formula  symmetry  system  method  remark  result
amorphous oxide with a metal composition of In:Ga:Zn = 1:1:4  -  O vacancy holding one H (charge 0; as H on metal; the missing O was bonded to 1 Ga and 2 Zn; nearest metals Ga at 1.9 Å, Zn at 2.0 Å, Zn at 2.3 Å, In at 2.8 Å and Zn at 3.5 Å)  hybrid DFT (HSE06)  not checked against measurements; a learned potential made the glass; it may ionize in a larger cell  energy above the average of the two neighbouring charge states (positive values indicate a form that is never stable) 1.06 eV
gas-phase ligand exchange between SiF4 and SiCl4 to form SiClF3 and SiCl3F  -  -  ωB97M-V//ωB97X-D3(BJ)  -  ratio of the Eckart tunneling-corrected to the uncorrected rate constant for the highest TS at 100 °C 1; ratio of the Eckart tunneling-corrected to the uncorrected rate constant for the highest TS at 200 °C 1; ratio of the Eckart tunneling-corrected to the uncorrected rate constant for the highest TS at 300 °C 1; ratio of the Eckart tunneling-corrected to the uncorrected rate constant for the highest TS at 400 °C 1
Ru(hfac)2(CO)2 adsorbed on Ru(0001) precovered with 23.9 B per nm²  -  1.59 nm² cell, hfac: hexafluoroacetylacetonate  r2SCAN+rVV10//rev-vdW-DF2  the same calculation in rev-vdW-DF2 missed its lab check on clean surfaces; the search may have missed a lower arrangement of the layer  adsorption energy E_ads (negative = bound) -1.36 eV
α-cristobalite SiO2(101) with a single-silanol density of 4.9 nm⁻²  -  band of the rock of CH3 bonded to C (mixed with the C-C stretch of CH3 bonded to C; the 2nd highest in wavenumber of 3 such; one mode per cell) at the reacting site after the step O-H* + SiMe3(OEt) → O-SiMe2(OEt)* + CH4, cell area 1.6 nm²  DFT-PBEsol  such values missed their lab check in r2SCAN+rVV10; the product may have lower forms  wave number (harmonic) 1094 cm-1
a C dangling bond (backed by three Si) near the interface of SiO2 on 4H-SiC(1-100)  -  1.2 Å into the 4H-SiC from interface 2, total charge 0, reaction: C• + H2 → C-H + H  LC-ωPBE  one path at one site in one model; the same calculation in HSE06 missed its lab check  formation energy of the initial state from the neutral dangling bond and gas-phase H2 0.02 eV; transition-state energy, E_TS, with the bare neutral dangling bond and H2 in the gas phase as the energy zero 0.84 eV; energy of the final state with respect to the neutral dangling bond plus free H2 0.03 eV; reaction energy from isolated reactants to isolated products 0.01 eV
GaP (gallium monophosphide)  F-43m  Si_Ga at the Ga core of the perfect 60° dislocation, Burgers vector 1/2⟨110⟩, line along ⟨110⟩, glide plane (111), core structure: glide set, with a 5/7 ring and a single period, one defect per 15.4 Å of line  HSE06 on r2SCAN geometries  the same calculation in r2SCAN missed its lab check in Si; includes the potential of a charged line, which depends on the cell  binding energy to the dislocation (positive = attractive) for a mid-gap Fermi level, charge state -1 at the core and +1 in the bulk 0.67 eV; binding energy to the dislocation in charge state +1 (positive = attractive) 0.41 eV
bare Ge(100), with buckled dimers (p(2×2))  -  O atom (in C5O5W; bonded to C; 1.7 Å above the adsorbate-free surface's top heavy atom; one of 4 alike) of reacted W(CO)6 (split into C5O5W (on Ge) and CO (on Ge)), coverage 0.78 per nm²  r2SCAN on r2SCAN+rVV10 geometries  other products may be lower  Bader effective charge of oxygen in the ground state -1.18 e; Bader charge of O with the core hole (hole charge included) -0.73 e; adsorbate's uptake of Bader electrons in response to core ionisation (overstates the charge transfer) 0.30; spread of the O 1s initial-state shifts across like atoms (highest minus lowest) 0.11 eV
gas-phase oxidative addition RhCp(CO) + H2S → RhHCp(SH)(CO)  -  -  transition-state theory with Eckart tunneling on ωB97M-V//ωB97X-D3(BJ)  this method missed its lab check on rates; in ωB97M-V at 300 °C it's limited by collisions, so only an upper bound; overstated, as the saddle lies below the reactants; may be far slower at low pressure  log10 of the high-pressure-limit rate constant (cm³ molecule⁻¹ s⁻¹) at 100 °C -9.4; log10 of the high-pressure-limit rate constant (cm³ molecule⁻¹ s⁻¹) at 200 °C -9.3; log10 of the high-pressure-limit rate constant (cm³ molecule⁻¹ s⁻¹) at 300 °C -9.3; log10 of the high-pressure-limit rate constant (cm³ molecule⁻¹ s⁻¹) at 400 °C -9.3
system of one Se atom and a single unsupported 1H-WSe2 sheet without defects  -  at the penetration transition state  r2SCAN+rVV10  bonds of the sheet break open; new bonds form within the sheet; the top is a crossing of two spin states, not a saddle; changing places with one of the sheet's atoms may be far easier  net spin magnetic moment μ_s 2 μB
monoclinic HfO2  P21/c  N on O's site next to Zr on Hf's site, charge 0, spin 1/2, on the O site with 3 Hf at a mean 2.08 Å, about C1 symmetry, nucleus: Zr with 6 O at 2.04 to 2.25 Å and 1 N at 2.19 Å, part of the defect, 2.19 Å from the atom with the most spin  r2SCAN on HSE06 geometries  this charge is never the stable one; the isotropic part lacks core polarization; in a test radical the isotropic part was over 25% off the all-electron value  ⁹¹Zr anisotropic hyperfine coupling constant b (A∥ = a + 2b) 0.59 MHz
NH2/NH-terminated β-Si3N4(0001) (6.0 and 6.0 nm⁻², respectively)  -  reaction N-H* + Cu(hfac)(vtms) → N-Cu(vtms)* + Hhfac (first ligand exchange; vtms = vinyltrimethylsilane), 1.50 nm² supercell  r2SCAN+rVV10  -  vacuum-aligned highest occupied eigenvalue of the initial slab -4.24 eV; vacuum-referenced LUMO level of the slab prior to the reaction -0.54 eV; top of the slab's occupied states referenced to vacuum after the step once any gaseous product has left -4.11 eV; post-reaction slab LUMO (vs. vacuum, any volatile product removed) -1.90 eV
amorphous In-Ga-Zn oxide (In:Ga:Zn = 3:1:1)  -  O atom (bonded to 4 In; 3.64 Å from the defect) at an O vacancy (charge +2; the missing O was bonded to 2 In and 2 Zn; nearest metals In at 2.0 Å, In at 2.2 Å, Zn at 2.6 Å, Zn at 2.9 Å and Zn at 3.1 Å)  DFT (r2SCAN)  such values missed their lab check; a learned potential made the glass; includes a lasting rearrangement of the glass  ¹⁷O quadrupolar coupling constant C_Q -2.80 MHz; η_Q 0.60
gas-phase addition Mo((CH3)3CN)2Cl2 + SiH2Cl2 → Mo(SiH2ClNC(CH3)3)((CH3)3CN)Cl3  -  -  PW6B95-D3(BJ)//ωB97X-D3(BJ)  not checked against measurements  ΔH of reaction at 298 K -42.2 kJ/mol
initially bare GaAs(110), after adsorbing 3.0 F per nm²  -  1.35 nm² cell  r2SCAN+rVV10  a rebuilt layer, which a real surface needn't reach; from a provisional projection  initial-state average ICOHP of the back bonds to As left unbroken, for surface Ga that gains 1 added F neighbours -5.17 eV; mean ICOHP per intact Ga–As back bond in the modified surface, surface Ga carrying 1 added F -5.16 eV
alpha-aluminum(III) oxide  R-3c  Os_Al defect, charge +3, spin 1, about C1 symmetry, nucleus: Al with 6 O at 1.78 to 2.17 Å, 2.92 Å from the atom with the most spin  hybrid DFT (HSE06)  the isotropic part lacks core polarization  isotropic ²⁷Al HFCC 6.08 MHz; ²⁷Al dipolar hyperfine coupling b (A_∥ = a_iso + 2b) 1.12 MHz
a 3-layer stack of GaSe in AbbA CaaC AccA stacking  -  sites lettered from the bottom, anions in capitals  rev-vdW-DF2  not checked against measurements; sensitive to the choice of valence shells  layer-layer binding energy per vdW interface 15.55 meV/Å^2
4H-carborundum  -  Mg_Si–Be_Si center, 4H polytype, charge -1, spin 1/2, on the hexagonal site of Si and the hexagonal site of Si, about C1 symmetry, nucleus: C with 3 Si at 1.86 to 1.91 Å, 5.5 Å from the atom with the most spin  hybrid DFT (HSE06)  may be spin-contaminated  ¹³C hyperfine A-tensor eigenvalue closest to zero -17.5 MHz; middle principal component of the carbon-13 HFC tensor (ordered by magnitude) -18.0 MHz; largest-magnitude principal value of the ¹³C hyperfine tensor -87.8 MHz; core contribution to A_iso(¹³C) 26.7 MHz
amorphous oxide with a metal composition of In:Ga:Zn = 10:1:1  -  In atom (bonded to 5 O; to 6 O without the defect; 3.38 Å from the defect) at an O vacancy holding one H (charge +1; as H on metal; the missing O was bonded to 4 In; nearest metals In at 2.0 Å, In at 2.5 Å, In at 2.6 Å, In at 3.4 Å and In at 4.2 Å)  LAK on r2SCAN geometries  such values missed their lab check, which had only other elements; a learned potential made the glass  ¹¹⁵In NQCC (C_Q) 232 MHz
monoclinic zirconium(IV) oxide  -  Ta_Zr–Ga_Zr center, charge +1, spin 1/2, about C1 symmetry, nucleus: O with 3 Zr at 2.04 to 2.19 Å, 2.74 Å from the atom with the most spin  r2SCAN on HSE06 geometries  a lower, rearranged state exists; the sign means little, as η is near 1  e²qQ/h for ¹⁷O 1.22 MHz
Mo2C (molybdenum hemicarbide)  Pbcn  cleavage along the (001) plane, ζ-Fe2N-type (a < c < b), cleaved within a layer whose atoms are divided between the two surfaces, C termination on both  DFT (r2SCAN)  this cut was chosen for its relaxed work, and a flat one may break fewer bonds  normal traction T_n at rigid opening δ = 1.4 Å 29.0 GPa; normal traction T_n at rigid opening δ = 1.9 Å 14.2 GPa; normal traction T_n at rigid opening δ = 2.6 Å 4.58 GPa; normal traction T_n at rigid opening δ = 3.6 Å 1.00 GPa
amorphous oxide with a metal composition of In:Ga:Zn = 3:1:2  -  O atom (of a hydroxyl; neighbours Zn at 1.99 Å (which has 4 O), In at 2.16 Å (6 O), Ga at 2.30 Å (5 O); H at 0.973 Å; 0.97 Å from the defect) at interstitial H (charge +1; as a hydroxyl; nearest metals Zn at 2.5 Å, In at 2.7 Å, Ga at 2.8 Å, Ga at 3.0 Å and In at 3.1 Å)  LAK with a full core hole on r2SCAN geometries  such values missed their lab check; a learned potential made the glass; the structure isn't a minimum in HSE06  shift in the O K-edge absorption threshold with respect to the same atom without the defect 2.35 eV; shift of the intensity-weighted mean energy of the O K-edge absorption vs. the same atom with the defect absent 0.64 eV
chlorine incorporated in place of oxygen in an amorphous oxide of In, Ga and Zn in the atomic ratio 1:4:1  -  O site originally coordinated by three Ga at 1.85, 1.90 and 2.13 Å and one Zn at 2.20 Å  DFT (r2SCAN)  a learned potential made the glass; not checked against measurements; one site in one model  ΔE_rxn of O vacancy filling (½Cl2 reference, charge 0 → +1, E_F = E_C, negative when favored) -1.30 eV; ΔE_rxn of O vacancy filling (½Cl2 reference, charge +2 → +1, E_F = E_C, negative when favored) -1.09 eV
tetragonal perovskite barium metatitanate  -  La_Ti defect  DD-RSH-CAM  the perfect host is probably unstable at 0 K; less sure for a partly filled d or f shell; this method missed its lab check  charge-state transition level (+/−) referenced to the VBM 1.15 eV; charge-state transition level (+/−) under the CBM 3.17 eV
gas-phase reaction Ir(Me-amd)(cod) → Ir(cod) + Me-amd  -  Me-amd: N,N'-dimethylacetamidinato, cod: 1,5-cyclooctadiene  a collision-limit estimate on CCSD(T)//PBE0-D3(BJ)  not checked against measurements; the program warned about an electronic state  upper bound on log10(k∞/s⁻¹) at 200 °C -31.4; upper bound on log10(k∞/s⁻¹) at 300 °C -22.3; upper bound on log10(k∞/s⁻¹) at 400 °C -15.8